First-principles data

With DFT-LDA, we obtain for Ni2 Rh1 Zn3 (space group P4/mmm) a cell volume per atom of 12 Å3/atom.
With PET-MAD-S 1.6 (machine-learned potential), we obtain for Al1 As2 Ga3 Sb2 (space group P3m1) (-3% (112̄0) biaxial strain) (remark: without LO-TO splitting) an ω_max(Γ) of 388 cm-1.
With HSE, we obtain for Pd8 Ti1 V1 (space group P4/m) an E_form of -0.5 eV/atom.
With N12, we obtain for ZnRh2Ga (space group Fm-3m) a calculated band gap of 0.0 eV.
In experiments on unstrained LaFeO3 (orthorhombic perovskite, Pnma), the saturation moment per atom is 0.0088 μB (single crystal, in a saturating field, weak ferromagnetic moment of canted antiferromagnet). With GGA-PBEsol, we obtain for rhombohedral LaFeO₃ (space group R3̄c) (-2% [0001] uniaxial strain) a total magnetic moment per atom of 0.6 Bohr magnetons per atom.
With WC, we obtain for Cl6 Ge1 K2 (space group I4/m) (remark: doubtful) a hole eff. mass (directional harmonic avg.) of 1.546 m_0.
With vdW-DF2, we obtain for HfNbCS (space group P-6m2) a cell volume per atom of 15 Å3/atom.
With PET-OMat-S (machine-learned potential), we obtain for Se4 Sn3 Sr1 (space group Cmmm) a bulk elastic modulus of 45 GPa.
Calculations on Ba2 Sb1 (space group Fm3̄m) with rev-vdW-DF2 yield a lowest zone-center optical phonon frequency (negative if imaginary) of 77.23 cm-1.
Calculations on Ga1 Ti5 (space group Cmmm) with GGA-PBEsol yield a bulk elastic modulus of 122 GPa.
With HISS, we obtain for CdPb4SSe4 (space group I-4m2) a calculated band gap of 1.2 eV.
Calculations on Ca1 Pb1 Sr2 Te4 (space group P2/m) with MACE-MPA-0 (machine-learned potential) yield an E_form of -1.4 eV/atom.